Cl-covered Si(110), neutral Al atom on Si's site, 1.25 nm² cell
functional: r2SCAN+rVV10
remark: includes the strain of a crowded layer
average Al–host bond length in the topmost atomic layer: 2.48 Å
d_mean of the Al–host bonds, Al in the 2nd atomic layer: 2.43 Å
mean distance from Al in the third atomic layer to its bonded host neighbours: 2.43 Å
mean length of the Al atom's bonds to the host (in the fourth atomic layer): 2.42 Å
average Al–host bond length for Al in the sixth atomic layer: 2.42 Å
mean length of the Al atom's bonds to the host (in the top atomic layer, without that site's Cl): 2.38 Å

bare GaAs(110) surface, reaction Al (adatom) + Ga (top layer) → Al (top layer) + Ga (adatom) (incorporation of an adatom), 1.35 nm² simulation cell
functional: r2SCAN+rVV10
remark: includes a rearrangement of the surface
mean adatom–host bond distance for aluminum: 2.74 Å
bond length averaged over the top-layer Al atom's bonds to the host lattice: 2.54 Å

H-passivated GaN(000-1), neutral Al atom on Ga's site, H on 3 of every 4 surface atoms, 1.05 nm² slab cell
functional: r2SCAN+rVV10
d_mean of the Al–host bonds, Al in the 2nd atomic layer: 1.89 Å
mean length of the Al atom's bonds to the host (in the fourth atomic layer): 1.89 Å
average Al–host bond length for Al in the sixth atomic layer: 1.89 Å